DFT results

Crystal, Space group, System, Method, Remark, Result
cesium silver sulfide CsAgS₃, C2/c, -, DFT-r2SCAN, doubtful, hole eff. mass (directional harmonic avg.) 1.884 m_0
bismuth lead tin oxide Bi₂PbSnO₆, R3, -, DFT-HSE06, -, hole eff. mass (directional harmonic avg.) 1.297 m_0
CuS₂C₂O₆F₆, P1̄, "two-dimensional structure, 2 layers", rVV10, -, hole eff. mass (directional harmonic avg.) 2.706 m_0; largest on-site spin moment 0.679 Bohr magnetons
hafnium molybdenum oxide HfMo₂O₈, P3̄m1, "two-dimensional structure, 2 layers", MS0, -, hole eff. mass (directional harmonic avg.) 5.014 m_0
ordered Rb₂Zr₀.₅Ti₀.₅Sb₂, I222, -, DFT-r2SCAN, -, hole eff. mass (directional harmonic avg.) 0.354 m_0; enthalpy of mixing ΔH_mix from the Ibam end members Rb₂TiSb₂ and Rb₂ZrSb₂ 3.024 meV per atom
Rb₃RhCl₅F, Cm, -, DFT-PBEsol, doubtful, hole eff. mass (directional harmonic avg.) 5.111 m_0
lanthanum lutetium aluminum oxide LaLuAl₂O₆, P4/mmm, -, AM05, -, hole eff. mass (directional harmonic avg.) 0.806 m_0
CdZn3Se2Te2, Cm, -, DFT-PBEsol, -, hole eff. mass (directional harmonic avg.) 0.212 m_0; arithmetic mean of the Voigt and Reuss shear moduli 21.68 GPa; isotropic Young's modulus in the Voigt–Reuss–Hill (VRH) scheme 57.27 GPa; Hill-averaged Poisson ratio 0.321; aggregate compressional wave velocity V_P 3.813 km s⁻¹
TiP₂O₆F₂, P3̄, -, HSEsol, doubtful, hole eff. mass (directional harmonic avg.) 8.560 m_0
zinc tin selenide Zn₂SnSe₄, P4̄2m, -, SOGGA11, -, hole eff. mass (directional harmonic avg.) 0.613 m_0; median photon energy of the optical transitions 5.114 eV
palladium lead fluoride PdPbF₆, R3̄m, -, DFT-r2SCAN, doubtful, hole eff. mass (directional harmonic avg.) 2.378 m_0
ordered Cs₀.₅Rb₁.₅PdH₂, Amm2, -, DFT-PBEsol, -, hole eff. mass (directional harmonic avg.) 2.365 m_0; arithmetic mean of the Voigt and Reuss shear moduli 7.27 GPa; isotropic Young's modulus in the Voigt–Reuss–Hill (VRH) scheme 18.92 GPa; highest zone-center phonon frequency of the computed cell 1710 cm^-1; enthalpy of mixing ΔH_mix from the I4/mmm end members Cs₂PdH₂ and Rb₂PdH₂ 4.498 meV per atom; Hill-averaged Poisson ratio 0.300
Tl7InTe4, P3m1, -, DFT-r2SCAN, doubtful: the gap is so narrow that the bands may be inverted, hole eff. mass (directional harmonic avg.) 0.199 m_0
Mg₃Al₂SiO₈, Cm, -, DFT-r2SCAN, -, hole eff. mass (directional harmonic avg.) 3.453 m_0
Na₂LaSbTeS₃, Pm, -, DFT-r2SCAN, doubtful, hole eff. mass (directional harmonic avg.) 0.680 m_0
Sb₆S₄Se₂Te₃, Cm, "two-dimensional structure, 1 layer", r²SCAN+D3(BJ), -, hole eff. mass (directional harmonic avg.) 0.358 m_0
magnesium nickel bromide Mg₂NiBr₆, C2/m, "two-dimensional structure, 1 layer", r²SCAN+rVV10, -, hole eff. mass (directional harmonic avg.) 0.858 m_0; largest on-site spin moment 1.552 Bohr magnetons
ordered Cs₀.₇₅K₀.₂₅NaSe₀.₅Te₀.₅, I4mm, -, DFT-PBEsol, -, hole eff. mass (directional harmonic avg.) 0.983 m_0; arithmetic mean of the Voigt and Reuss shear moduli 9.05 GPa; isotropic Young's modulus in the Voigt–Reuss–Hill (VRH) scheme 23.25 GPa; highest zone-center phonon frequency of the computed cell 200.1 cm^-1; enthalpy of mixing ΔH_mix from the P4mm end members K₂Na₂SeTe and Cs₂Na₂SeTe 4.080 meV per atom; Hill-averaged Poisson ratio 0.285
Al₃B₂P₄As, Cm, -, r²SCAN-L, doubtful, hole eff. mass (directional harmonic avg.) 0.359 m_0
Cu3Al2InSe6, C2, -, HSE06+D3(BJ), -, hole eff. mass (directional harmonic avg.) 0.381 m_0; enthalpy of mixing ΔH_mix from the P4̄m2 end members CuAlSe₂ and CuInSe₂ -8.399 meV per atom
Ag₃TeSe₃F, R3m, -, DFT (LDA), -, hole eff. mass (directional harmonic avg.) 0.553 m_0
FrNa2P, Pmmn, -, DFT-r2SCAN, -, hole eff. mass (directional harmonic avg.) 1.214 m_0
BeMg₂SeS₂, Cm, -, DFT-HSE06, -, hole eff. mass (directional harmonic avg.) 0.642 m_0
CsClF₆, R3̄, -, DFT (LDA), -, hole eff. mass (directional harmonic avg.) 2.574 m_0